* CuGa2Te4 in I-4: r²SCAN+rVV10 D_calc 5.91 g/cc, signed distance to the hull of all other phases (positive above) 38 meV per atom, crystal binding energy relative to isolated atoms 3.15 eV/atom, total DOS at the Fermi energy 0.51 per eV per atom
* Y3Au in Pnma: PBEsol total magnetic moment per atom 0.00 μB/atom
* Sn15SiH64 in P1, (010) surface: r²SCAN+rVV10 surface energy 0.09 J/m2
* PrBi2O4Br in P4/mmm: HSE06 formation enthalpy -1.93 eV/atom
* BiSbSe3 in R3m: HSE06+D3 calculated minimum direct band gap 0.30 eV, calculated SOC-corrected band gap 0.19 eV, D_calc 7.16 g/cc, signed distance to the hull of all other phases (positive above) 14 meV per atom
* Na2ZrTeO6 in R-3: r²SCAN bulk modulus B 143 GPa
* AlGeTe3 in P-31m: r²SCAN+rVV10 sliding barrier ΔE_slide 1.72 meV/Å², sliding energy barrier (higher value if there are two interlayer gaps) 1.72 meV/Å²
* kesterite Cu2ZnSnSe4 in I-4, neutral Se vacancy, Se-rich: r²SCAN energy of formation 1.99 eV
* BaSr2(AsO4)2 in R-3m: HSE06 total magnetic moment per atom 0.00 μB/atom
* VMnP2 in Pmc21, no spin: r²SCAN formation enthalpy -0.62 eV/atom
* SrBi2O6 in P-31m, (10-11) face: band alignment in G0W0 (on r²SCAN's bands) IP (G0W0) 8.67 eV, depth of the G0W0 quasiparticle conduction band edge below the vacuum level 5.56 eV
* Rb2ZnGeTe4 in I-42m, (110) face: r²SCAN+rVV10 (remark: about 2.6 eV more on a face of like energy) electron affinity (semilocal DFT) 2.32 eV, IE (semilocal DFT) 2.99 eV
* ordered Hf0.5Ti0.5N in P4/mmm: r²SCAN, harmonic frequency of the lowest-lying optic mode at the Brillouin-zone centre (r²SCAN, imaginary taken as negative) 206 cm-1, highest Γ-point phonon frequency without LO-TO splitting (r2SCAN) 563 cm-1, lowest phonon frequency at cell-doubling wave vectors from r2SCAN (negative values denote imaginary modes) 79 cm-1, frequency of the leading phonon instability in r²SCAN (negative, 0 if no mode is unstable) 0 cm-1, maximum phonon energy ħω_max (r²SCAN) 647 cm-1, first moment of the normalized r2SCAN phonon density of states 343 cm-1
* LiMg3Pt4 in P4/mmm, (201) surface: RPBE E_ads of CO (RPBE) -1.453 eV
* Pb2MgO5 in Cmcm: the study of doping limits (r²SCAN, against HSE06's band edges) E_CBM − E_pin for n-type doping -1.29 eV, p-type Fermi level limit above Ev 1.57 eV
* PbDy2Te4 in Pnma: r²SCAN+rVV10 (remark: 4f moments left out) total magnetic moment per atom 0.00 μB/atom